{"compound": "W(110) with adsorbed SiH3CH3", "method": "r2SCAN+rVV10//rev-vdW-DF2", "remark": "the same calculation in rev-vdW-DF2 missed its lab check on binding energies", "ΔG_ads (harmonic approximation, 200 °C, 10 Pa) [eV]": -2.15, "ΔG_ads (harmonic approximation, 300 °C, 10 Pa) [eV]": -1.89, "ΔG_ads (harmonic approximation, 400 °C, 10 Pa) [eV]": -1.65}
{"compound": "CH3Cl adsorbed on Al-terminated θ-CuAl2(001)", "method": "r2SCAN+rVV10//rev-vdW-DF2", "remark": "the same calculation in rev-vdW-DF2 missed its lab check on binding energies", "ΔG_ads (harmonic approximation, 200 °C, 10 Pa) [eV]": 0.68, "ΔG_ads (harmonic approximation, 300 °C, 10 Pa) [eV]": 0.88, "ΔG_ads (harmonic approximation, 400 °C, 10 Pa) [eV]": 1.08}
{"compound": "Cu(111) with adsorbed N2", "method": "r2SCAN+rVV10//rev-vdW-DF2", "remark": "the same calculation in rev-vdW-DF2 missed its lab check on binding energies", "ΔG_ads (harmonic approximation, 200 °C, 10 Pa) [eV]": 0.75, "ΔG_ads (harmonic approximation, 300 °C, 10 Pa) [eV]": 0.92, "ΔG_ads (harmonic approximation, 400 °C, 10 Pa) [eV]": 1.08}
{"compound": "Mo(321) with adsorbed H2O", "method": "r2SCAN+rVV10//rev-vdW-DF2", "remark": "the same calculation in rev-vdW-DF2 missed its lab check on binding energies", "ΔG_ads (harmonic approximation, 200 °C, 10 Pa) [eV]": 0.11, "ΔG_ads (harmonic approximation, 300 °C, 10 Pa) [eV]": 0.32, "ΔG_ads (harmonic approximation, 400 °C, 10 Pa) [eV]": 0.54}